compound; symmetry; system; method; result
tetragonal V2Ni2GeSi; P4mm; -; PBEsol+DMFT; "largest lasting moment of a d shell in the paramagnet 0.406 μB; largest instantaneous moment of a d shell 1.952 μB; mass enhancement of the quasiparticles 1.412"
Ti2S; P-3m1; -; r²SCAN; "density of states within about 0.2 eV of the Fermi level 0.418 states/eV per atom; Drude plasma energy (along c) 2.805 eV; resistivity times mean free path, ρλ (along c) 22.92 10⁻¹⁶ Ω m²"
VTaNbIr; F-43m; on the lattice of TiTaNbIr; r²SCAN; "mean distance to the nearest neighbour 2.758 Å; mean distance from the V site to its 8 nearest neighbours 2.758 Å"
orthorhombic V2HfWS8; Pmm2; -; r²SCAN; "density of states within about 0.4 eV of the Fermi level 0.343 states/eV per atom; spin polarisation near the Fermi level 25.79 %; largest spin moment on one atom 0.975 μB"
rhombohedral Cd3Mg2STe4; R3m; -; r2SCAN+rVV10; volume 32.0 Å³/atom
trigonal K4Se3S; P3m1; -; GGA-PBEsol; volume 31.9 Å³/atom
PdPt3; I4/mmm; -; HSE; "density of states within about 0.2 eV of the Fermi level 1.155 states/eV per atom; mean Fermi velocity 3.716 10⁵ m/s"
trigonal VInSbF6; P3; -; PBEsol+SOC; "largest spin moment on one atom 2.604 μB; largest orbital moment on one atom, in size 0.054 μB"
monoclinic NaTlTeSe4; Cm; -; MACE-MPA-0 (machine-learned potential); lowest optical phonon at the zone centre (negative if imaginary) 24.32 cm⁻¹
In2Ga2P3Sb; R3m; -; PET-OMAD-S (machine-learned potential); bulk modulus 62 GPa
monoclinic Rb2YScSe4; P2/m; -; LDA; calculated band gap 1.32 eV
RhPdO2 delafossite; -; -; AM05; "density of states within about 0.2 eV of the Fermi level 0.188 states/eV per atom; mean Fermi velocity 4.705 10⁵ m/s"